Simulation summary

r2SCAN+rVV10 predicts that the TiC(100)/Ir2P(100) interface has a W_sep of 4.12 J/m^2, a minimum distance across the interface d_min of 2.10 Å and a contact potential difference (CPD) of -0.461 eV.
r2SCAN+rVV10 gives the ThO2(111)/InSe(0001) [P6_3/mmc] interface a W_sep of 0.451 J/m^2, a minimum distance across the interface d_min of 3.40 Å and an interfacial dipole energy of 0.247 eV.
r2SCAN+rVV10 predicts that Cc Cu2GeS3(010) on Cc Cu2SiS3(010) has a W_sep of 1.28 J/m^2, a minimum distance across the interface d_min of 2.21 Å and an interfacial dipole energy of -0.0719 eV.
r2SCAN+rVV10 predicts that the AgBr(100)/UO3(100) interface has a W_sep of 0.419 J/m^2, a minimum distance across the interface d_min of 2.26 Å and an interfacial dipole energy of -0.220 eV.
r2SCAN+rVV10 gives Mo(110) on N-ended MoN(11−20) (δ-MoN structure) a W_sep of 3.59 J/m^2, a work of adhesion (lesser of the work of separation and twice the metal surface energy) of 3.59 J/m^2, an equilibrium contact angle of 86.3 degrees and an interface distance d_int of 1.15 Å.
r2SCAN+rVV10 gives the NaF(100)/Ag2ZnSiS4(010) interface a W_sep of 0.284 J/m^2, a minimum distance across the interface d_min of 2.00 Å and an interfacial dipole energy of -1.31 eV.
r2SCAN+rVV10 predicts that the HfH2(101)/AlN(11-20) interface (remark: this method failed a lab check: work of separation) has a W_sep of 1.68 J/m^2.
r2SCAN+rVV10 gives P-3m1 CaO2H2(0001) on P42/nmc HfO2(101) a W_sep of 0.870 J/m^2, a minimum distance across the interface d_min of 1.51 Å and an interfacial dipole energy of -2.96 eV.